DFT results

Zn11Fe2O14 [R3m]
functional: a search for other structures (r2SCAN+U, from learned potentials' guesses)
height above the crystal of the lowest other structure that a search finds: 25 meV per atom

Ca3MoO5 [C2/m, no. 12]
functional: r2SCAN meta-GGA
net moment: 0.0 μB per atom

ZnGeSiO5 [C2/c]
functional: r2SCAN meta-GGA
net moment: 0.0 μB per atom

Zn2ZrTiTe6 [C2/m, no. 12]
functional: r2SCAN+rVV10
remark: the magnetic order is undecided
net moment: 0.0 μB per atom

Cu2NbSbO6(111) [C2/m, no. 12]
functional: r2SCAN meta-GGA
surface energy: 0.6 J/m²

Ca2Cu5CoO8 [P-4m2, no. 115]
functional: r2SCAN+U
bulk modulus: 164 GPa

Lu2Cr6MoN9 [R-3, no. 148]
functional: HSE06 hybrid DFT
net moment: 0.0 μB per atom

Ti5Mo3Fe11 [P-6m2, no. 187]
functional: r2SCAN meta-GGA
bulk modulus: 163 GPa

TaMn3Pd12 [P4/mmm, no. 123]
functional: r2SCAN meta-GGA
density: 11.26 g/cm³
energy above competing phases: 11 meV/atom
cohesive energy: 4.59 eV/atom
states at Fermi level: 0.52 per eV per atom

V2SiO6 [P21, no. 4]
functional: r2SCAN+U
remark: the magnetic order is undecided
largest atomic moment: 0.90 μB
magnetisation: 0.24 T
lead of parallel spins over the best other order: 0.0 meV per magnetic atom

K2Ta3Br9 [C2/m, no. 12]
functional: DD-r2SCANH with spin-orbit coupling
excess of the least direct gap over the band gap by DD-r2SCANH: 0.03 eV

LiCa2NiN2 [P42/mnm, no. 136]
functional: DFT (PBEsol)
net moment: 0.2 μB per atom

MnTcO3 [Pnma, no. 62]
functional: HSE06 hybrid DFT
calculated least direct gap: 2.03 eV

Cs4Ag2TaVS8 [F222]
functional: HSE06 hybrid DFT
net moment: 0.0 μB per atom

CoSbO2(PO4) [P21/c]
functional: r2SCAN+U+rVV10
largest atomic moment: 2.57 μB
magnetisation: 0.00 T
lead of parallel spins over the best other order: -1 meV per magnetic atom

Y4B [P-31m, no. 162]
functional: r2SCAN meta-GGA
density: 4.40 g/cm³
energy above competing phases: 58 meV/atom
cohesive energy: 4.67 eV/atom
states at Fermi level: 0.74 per eV per atom